Calculated properties

| Crystal | Symmetry | Method | Surface formation energy [J/m^2] |
|---|---|---|---|
| tricadmium silicate(1 0 0) slab | #129 | DFT (r2SCAN) | 1.05 |
| Zn10Fe3(0 1 0) slab | #42 | DFT (r2SCAN) | 1.23 |
| PdFe2(3 1 1) slab | #227 | DFT (r2SCAN) | 2.03 |
| Au4Cr(2 3 1) slab | #87 | DFT (r2SCAN) | 1.13 |
| BiPd(10-12) slab | #194 | DFT (r2SCAN) | 0.76 |
| magnesium orthovanadate(1 2 0) slab | #64 | DFT (r2SCAN) | 1.13 |
| Sn3PtSr(2 1 3) slab | #107 | DFT (r2SCAN) | 0.67 |
| InZnAgTe3(0 1 0) slab | #8 | DFT (r2SCAN) | 0.27 |